Simulation summary

CsLiCd$_3$O$_4$ (Cm), neutral cadmium vacancy defect (site 3 of 3), 27-atom cell | DFT-LDA | total spin magnetic moment of the cell: 1.999 μB | largest on-site spin moment: 0.293 μB
anatase TiO$_2$ (I4$_1$/amd), magnesium replacing titanium, 1 in 10 | r²SCAN | total spin magnetic moment of the cell: 2 μB | largest on-site spin moment: 0.193 μB
Pd$_4$Au$_3$Sn$_2$ (C2/m) | PET-OMAD-S (machine-learned potential) | lowest optical phonon frequency at Γ (imaginary shown as negative): 41.58 cm-1
Zr$_2$TaMoC$_4$ (R3m), (11$\bar{2}$0) facet, 8.0 Å film | optB88-vdW | electronic density of states near the Fermi level (within about 0.2 eV): 0.356 states/eV per atom
WTi2IrO8 (Cmm2) | GGA-PBEsol | bulk modulus: 250 GPa
CdZn$_3$S$_3$Te (R3m), neutral zinc self-interstitial, 32-atom cell, from the pure elements | r²SCAN | formation enthalpy: 1.8 eV
TlInF$_3$ (C2/m), (010) facet, 6.5 Å film | HSE (remark: doubtful: it includes the strain energy of another functional's geometry) | surface formation energy: 0.2 J/m^2
Ge5Si3C2 (Imm2) | DFT-LDA | E$_f$: 0.4 eV per atom
La$_4$YIn$_5$ (P4/mmm) | r²SCAN | atomic volume: 30 A^3/atom
TaMnFeSn (F-43m) | PET-OMat-S (machine-learned potential) | speed of sound (longitudinal, polycrystalline): 5.597 km/s | isotropic aggregate V$_S$: 3.117 km/s | Debye temperature from elastic wave velocities: 424.3 K
Ag$_3$Cd$_2$BiO$_6$ (C2/m), hydrogen replacing oxygen (site 2 of 2), 1 in 18 | GGA-PBEsol (remark: doubtful: the average over energy may be far from the value at the Fermi level itself, and can even change the other way) | electronic density of states near the Fermi level (within about 0.4 eV): 0.151 states/eV per atom
CsRb4Br5 (Immm), (100) surface, 9.8 Å film | GGA-PBEsol | VBM depth below vacuum: 5.5 eV